Calculations on Ta2NbN3 [P-62m] with PBEsol yield an a of 5.187 angstrom, a lattice constant c of 5.793 angstrom, a calculated density of 12.22 g/cm³, a mean nearest-neighbor separation of 2.075 angstrom, a minimum distance from Ta to its nearest neighbors of 2.034 angstrom and a distance from Ta to its farthest first-shell neighbor of 2.151 angstrom.

With PBEsol, we obtain for ordered In0.5Al0.5BP2 [Amm2] an a of 3.514 angstrom, a b lattice parameter of 7.029 angstrom, a lattice constant c of 21.49 angstrom, a calculated density of 3.596 g/cm³, a mean nearest-neighbor separation of 2.132 angstrom and a minimum distance from B to its nearest neighbors of 2.025 angstrom.

Calculations on PbSi2S [Cm] (pressurized to 1.5 GPa) with rev-vdW-DF2 yield an a of 15.96 angstrom, a b lattice parameter of 3.253 angstrom, a lattice constant c of 11.34 angstrom, a calculated density of 5.634 g/cm³ and a mean nearest-neighbor separation of 2.416 angstrom.

With PBE, we obtain for strontium stannate [P4/mbm] (biaxial ε∥ = -1.5%, (001) plane) an a of 5.658 angstrom, a lattice constant c of 4.227 angstrom, a calculated density of 6.242 g/cm³, a mean nearest-neighbor separation of 2.178 angstrom, a minimum distance from Sr to its nearest neighbors of 2.609 angstrom and a distance from Sr to its farthest first-shell neighbor of 2.829 angstrom. Experimentally, unstrained SrSnO3 (orthorhombic, Pnma) has a density of 6.56 g/cm³ (powder, X-ray density).

With PBEsol, we obtain for β-silicon nitride (pressurized to 10 GPa) an a of 7.526 angstrom, a lattice constant c of 2.877 angstrom, a calculated density of 3.301 g/cm³, a mean nearest-neighbor separation of 1.715 angstrom, a minimum distance from N to its nearest neighbors of 1.713 angstrom and a distance from N to its farthest first-shell neighbor of 1.721 angstrom. Experimentally, Si3N4 (hexagonal, P63/m) at ambient pressure has a = 7.608, c = 2.911 Å (298 K, hexagonal form with the shorter c axis). Experimentally, Si3N4 (β, P63/m) at ambient pressure has a density of 3170 kg/m³, or 3.17 g/cm³.

With PBE+U, we obtain for Mg2MnFe2O5 [P1] an a of 4.334 angstrom, a b lattice parameter of 5.322 angstrom and a lattice constant c of 5.355 angstrom.

With PBEsol, we obtain for FeCoNi2 [R3m] (pressurized to 3 GPa) an a of 3.920 angstrom, a lattice constant c of 19.15 angstrom, a calculated density of 9.076 g/cm³, a mean nearest-neighbor separation of 2.352 angstrom, a minimum distance from Co to its nearest neighbors of 2.295 angstrom and a distance from Co to its farthest first-shell neighbor of 2.790 angstrom.

With PBE, we obtain for Ti4CN3 [Cmmm] (biaxial ε∥ = -0.5%, (100) plane) an a of 6.058 angstrom, a b lattice parameter of 8.496 angstrom, a lattice constant c of 2.999 angstrom, a calculated density of 5.282 g/cm³, a mean nearest-neighbor separation of 2.118 angstrom and a minimum distance from C to its nearest neighbors of 2.105 angstrom.